With HSE06, we obtain for intermetallic NbRh (101) (P4/mmm) (t_film = 11.4 Å) (remark: doubtful: the cells may differ in a second way, such as a distortion that only some of them made, so their differences needn't come from the stated change) a density of states within about 0.2 eV of the Fermi level of 0.529 states/eV per atom.
Calculations on L11 AuCu (10-10) (t_film = 12.2 Å) with r²SCAN yield a density of states within about 0.2 eV of the Fermi level of 0.286 states/eV per atom.
Calculations on intermetallic VAu8 (110) (I4/mmm) (t_film = 6.2 Å) with r²SCAN (remark: not the ground state) yield a density of states within about 0.2 eV of the Fermi level of 0.349 states/eV per atom and a largest spin moment on one atom of 2.492 μB.
Calculations on the (101) surface of Cr2B (I4/mcm) (9.8 Å film) with r²SCAN yield a density of states within about 0.2 eV of the Fermi level of 0.916 states/eV per atom.
With mTASK, we obtain for intermetallic Mg4AgIn5 (P4/mmm) a density of states within about 0.2 eV of the Fermi level of 0.283 states/eV per atom.
With OFR2, we obtain for intermetallic Ca2Mg3Au2Ga (Cm) a density of states within about 0.2 eV of the Fermi level of 0.491 states/eV per atom.
Calculations on the (10-11) surface of Ru2Co5 (R-3m) (11.0 Å film) with r²SCAN yield a density of states within about 0.2 eV of the Fermi level of 0.933 states/eV per atom, a spin polarisation near the Fermi level of -38.61 % and a largest spin moment on one atom of 2.124 μB.
Calculations on a slab model of the (001) surface of intermetallic TiNiAl2 (thickness ≈ 12 Å, indices referred to the ordered cell, Ge substituted for the outermost Al) with PBEsol yield a density of states within about 0.2 eV of the Fermi level of 0.783 states/eV per atom.
Calculations on the (10-10) surface of Sc3Pd2Al3Si (P-62m) (6.1 Å film) with PBEsol (remark: doubtful) yield a density of states within about 0.2 eV of the Fermi level of 0.800 states/eV per atom.
With PBEsol, we obtain for the (10-10) surface of Sc6ZnTe2 (P-62m) (6.7 Å film) a density of states within about 0.2 eV of the Fermi level of 1.371 states/eV per atom.
Calculations on the (11-20) surface of NbW4Mo (P3m1) (4.5 Å film) with r²SCAN yield a density of states within about 0.2 eV of the Fermi level of 1.089 states/eV per atom.
With PBEsol, we obtain for the (010) facet of lanthanum copper fluoride LaCu2F6 (C2/m) (t_film = 4.1 Å) a density of states within about 0.2 eV of the Fermi level of 0.610 states/eV per atom, a spin polarisation near the Fermi level of -100 % and a largest spin moment on one atom of 0.405 μB.
With r²SCAN, we obtain for the (100) facet of hafnium tantalum vanadium carbide Hf2Ta3VC6 (C2/m) (t_film = 14.1 Å) a density of states within about 0.2 eV of the Fermi level of 0.352 states/eV per atom.
With PBEsol, we obtain for a (0001) film of Ti2W3 (about 9 Å thick ({111} on the underlying cubic axes), with Ge for the outermost Ti) a density of states within about 0.2 eV of the Fermi level of 0.893 states/eV per atom.
Calculations on the (110) surface of TiMo3 (Fm-3m) (8.8 Å film) with LDA yield a density of states within about 0.2 eV of the Fermi level of 0.993 states/eV per atom.
With HSE06, we obtain for intermetallic Y2NiZn (110) (P4/mmm) (t_film = 12.1 Å) a density of states within about 0.2 eV of the Fermi level of 0.555 states/eV per atom.
Calculations on CoCuIn3 (P3m1) with r²SCAN yield a density of states within about 0.2 eV of the Fermi level of 0.361 states/eV per atom.
With PBEsol, we obtain for the (100) facet of praseodymium rhodium silicide PrRh2Si2 (I4/mmm) (t_film = 4.0 Å) a density of states within about 0.2 eV of the Fermi level of 2.051 states/eV per atom, a spin polarisation near the Fermi level of 76.87 % and a largest spin moment on one atom of 2.144 μB.
With vdW-DF, we obtain for the (010) surface of NbW3Mo8 (Cmmm) (9.4 Å film) a density of states within about 0.2 eV of the Fermi level of 0.755 states/eV per atom.
With r²SCAN+SOC, we obtain for intermetallic NbAuAl (100) (I4mm) (t_film = 8.9 Å) a density of states within about 0.2 eV of the Fermi level of 0.555 states/eV per atom.
With HSE06, we obtain for Pt3Au (Pmmm) a density of states within about 0.2 eV of the Fermi level of 0.914 states/eV per atom and a mean Fermi velocity of 4.211 10⁵ m/s.
Calculations on intermetallic NbMo8 (I4/mmm) with HSE06 yield a density of states within about 0.2 eV of the Fermi level of 0.405 states/eV per atom.
Calculations on intermetallic MgMn2Rh3 (101) (P4/mmm) (t_film = 11.4 Å) with r²SCAN yield a density of states within about 0.2 eV of the Fermi level of 0.832 states/eV per atom, a spin polarisation near the Fermi level of 49.09 % and a largest spin moment on one atom of 4.226 μB.
With HISS, we obtain for intermetallic TiNb4Mo5 (101) (P4/mmm) (t_film = 12.5 Å) a density of states within about 0.2 eV of the Fermi level of 0.629 states/eV per atom.